Calculated properties

Q: What does DFT-PBEsol give for Te diffusion along the Σ5(210)[001] STGB in fcc Ag (remark: the same calculation in r2SCAN missed its lab check; may depend on the cell's width)?
A: The migration barrier of the pair of substitutional Te and a vacancy on Ag sites (along [001]) is 0.57 eV.